DFT results

Within PET-OMAD-S (machine-learned potential), trigonal Ge3S2Se (space group No. 164) is found to have an isotropic shear modulus μ (Hill approximation) of 36.27 GPa, an isotropic Young's modulus in the Voigt–Reuss–Hill (VRH) scheme of 92.55 GPa, an elastic stiffness coefficient c11 of 116.0 GPa, an elastic stiffness coefficient c12 of 36.66 GPa, an elastic stiffness coefficient c13 of 54.79 GPa and an elastic stiffness coefficient c33 of 94.98 GPa.

Experimentally, unstrained CoAl (B2, Pm-3m) has a Young's modulus of 294 GPa. Within GGA-PBE, B2 cobalt aluminide (space group No. 221) (using the CoFe cell parameters) is found to have an isotropic shear modulus μ (Hill approximation) of 118.2 GPa, an isotropic Young's modulus in the Voigt–Reuss–Hill (VRH) scheme of 293.0 GPa, an elastic stiffness coefficient c11 of 303.6 GPa, an elastic stiffness coefficient c12 of 129.9 GPa, an elastic stiffness coefficient c44 of 145.2 GPa and a largest atomic spin magnetic moment of 0.000 Bohr magnetons.

tetragonal PbSnSi6 (space group No. 111) was studied in GFN1-xTB (tight binding), where its isotropic shear modulus μ (Hill approximation) equals 28.62 GPa, its isotropic Young's modulus in the Voigt–Reuss–Hill (VRH) scheme equals 75.88 GPa, its elastic stiffness coefficient c11 equals 99.42 GPa, its elastic stiffness coefficient c12 equals 57.83 GPa, its elastic stiffness coefficient c13 equals 58.07 GPa and its elastic stiffness coefficient c33 equals 106.2 GPa.

trigonal Ge3SSe2 (space group No. 164) was studied in GGA-PBE, where its isotropic shear modulus μ (Hill approximation) equals 44.91 GPa, its isotropic Young's modulus in the Voigt–Reuss–Hill (VRH) scheme equals 108.0 GPa, its elastic stiffness coefficient c11 equals 116.4 GPa, its elastic stiffness coefficient c12 equals 25.40 GPa, its elastic stiffness coefficient c13 equals 39.77 GPa and its elastic stiffness coefficient c33 equals 101.8 GPa.

Within SevenNet-l3i5+D3(BJ) (machine-learned potential), monoclinic TiHfY2O7 (space group No. 8) is found to have an isotropic shear modulus μ (Hill approximation) of 33.36 GPa, an isotropic Young's modulus in the Voigt–Reuss–Hill (VRH) scheme of 91.04 GPa, a Voigt-Reuss-Hill Poisson ratio ν_VRH of 0.365, a longitudinal wave velocity of the polycrystalline aggregate of 5.595 km s⁻¹, a vt (polycrystal) of 2.582 km s⁻¹ and a Debye temperature derived from elastic moduli of 346.8 K.

Within MACE-MPA-0 (machine-learned potential), NbTaAl4 (space group Imma) is found to have an isotropic shear modulus μ (Hill approximation) of 69.23 GPa, an isotropic Young's modulus in the Voigt–Reuss–Hill (VRH) scheme of 180.2 GPa, a Voigt-Reuss-Hill Poisson ratio ν_VRH of 0.302, a longitudinal wave velocity of the polycrystalline aggregate of 6.095 km s⁻¹, a vt (polycrystal) of 3.247 km s⁻¹ and a Debye temperature derived from elastic moduli of 427.8 K.

monoclinic AlIn6As7 (space group No. 8) was studied in MACE-MPA-0 (machine-learned potential), where its isotropic shear modulus μ (Hill approximation) equals 22.01 GPa, its isotropic Young's modulus in the Voigt–Reuss–Hill (VRH) scheme equals 58.24 GPa, its Voigt-Reuss-Hill Poisson ratio ν_VRH equals 0.323, its Vickers hardness predicted by an empirical model equals 3.324 GPa, its longitudinal wave velocity of the polycrystalline aggregate equals 4.051 km s⁻¹ and its vt (polycrystal) equals 2.072 km s⁻¹.

Within LDA, rhombohedral AsSbSe2Te (space group No. 160) is found to have an isotropic shear modulus μ (Hill approximation) of 32.17 GPa, an isotropic Young's modulus in the Voigt–Reuss–Hill (VRH) scheme of 79.87 GPa, an elastic stiffness coefficient c11 of 105.7 GPa, an elastic stiffness coefficient c12 of 31.74 GPa and an elastic stiffness coefficient c13 of 34.30 GPa.

Within PET-MAD-S 1.6 (machine-learned potential), orthorhombic Ga4PAs3 (space group No. 25) is found to have an isotropic shear modulus μ (Hill approximation) of 42.31 GPa, an isotropic Young's modulus in the Voigt–Reuss–Hill (VRH) scheme of 104.5 GPa, a Voigt-Reuss-Hill Poisson ratio ν_VRH of 0.235, a Vickers hardness predicted by an empirical model of 6.389 GPa, a longitudinal wave velocity of the polycrystalline aggregate of 4.940 km s⁻¹ and a vt (polycrystal) of 2.906 km s⁻¹.

NbAs (space group I41md) was studied in MACE-MPA-0 (machine-learned potential), where its isotropic shear modulus μ (Hill approximation) equals 96.12 GPa, its isotropic Young's modulus in the Voigt–Reuss–Hill (VRH) scheme equals 244.1 GPa, its elastic stiffness coefficient c11 equals 323.8 GPa, its elastic stiffness coefficient c12 equals 144.8 GPa, its elastic stiffness coefficient c13 equals 115.7 GPa and its elastic stiffness coefficient c33 equals 225.5 GPa.

hexagonal AlGaNP (space group No. 187) was studied in SevenNet-0 (machine-learned potential), where its isotropic shear modulus μ (Hill approximation) equals 22.90 GPa, its isotropic Young's modulus in the Voigt–Reuss–Hill (VRH) scheme equals 64.39 GPa, its elastic stiffness coefficient c11 equals 188.7 GPa, its elastic stiffness coefficient c12 equals 178.7 GPa, its elastic stiffness coefficient c13 equals 51.58 GPa and its elastic stiffness coefficient c33 equals 148.3 GPa.

monoclinic Ni2CoPtSi4 (space group No. 6) was studied in MACE-MPA-0 (machine-learned potential), where its isotropic shear modulus μ (Hill approximation) equals 79.76 GPa and its isotropic Young's modulus in the Voigt–Reuss–Hill (VRH) scheme equals 207.6 GPa.